Computed values

Q: What does WC give for copper-site gallium (Ga_Cu) in SrCu2O2 (Fddd) (1/12 substitution)?
A: The substitution energy is 0.09 eV.

Task: estimate the r²SCAN+rVV10 result for platinum-site sodium (Na_Pt) in PtTe (R-3m) (1/14 substitution).
Answer: substitution energy 1.47 eV

Task: estimate the optB86b-vdW result for oxygen-site selenium (Se_O) (4-fold site) in orthorhombic LaScO3 (1/24 substitution) (remark: doubtful: it includes the strain energy of another functional's geometry).
Answer: substitution energy 5.40 eV

Task: estimate the MACE-MPA-0 (machine-learned potential) result for barium-site strontium (Sr_Ba) in Ba2Au (I4/mmm) (1/18 substitution).
Answer: substitution energy -0.02 eV

Task: estimate the r2SCAN result for selenium-site iodine (I_Se) (next to 4 Hg) in ordered Hg0.375Zn0.625S0.625Se0.375 (P3m1) (1/9 substitution).
Answer: substitution energy 0.69 eV

Task: estimate the r2SCAN result for silver-site cadmium (Cd_Ag) in Sr2AgGa3Al4 (P-4m2) (1/4 substitution).
Answer: substitution energy 0.16 eV

Task: estimate the BEEF-vdW result for copper-site platinum (Pt_Cu) in AuCuGa2O4 (P-6m2) (1/4 substitution).
Answer: substitution energy 1.21 eV

Task: estimate the GAM result for nickel-site lithium (Li_Ni) in CoNiZn2 (Fm-3m) (1/8 substitution) (remark: doubtful: it includes the strain energy of another functional's geometry).
Answer: substitution energy 0.76 eV

Q: What does BEEF-vdW give for Hf substituting for Zr (site 2 of 2) in Y4Zr3O12 (P-1) (1 in 6) (remark: doubtful: it includes the strain energy of another functional's geometry)?
A: The substitution energy is -0.32 eV.

Task: estimate the r2SCAN result for P substituting for O in BaWO4 (C2/c) (1 in 16).
Answer: substitution energy 6.11 eV

Task: estimate the PBEsol result for Ge substituting for Ga in defect stannite ZnGa2Se4 (I-42m) (1 in 10).
Answer: substitution energy 1.60 eV

Task: estimate the HSE06 result for bismuth-site germanium (Ge_Bi) in BiAlF6 (R-3) (1/4 substitution).
Answer: substitution energy 2.26 eV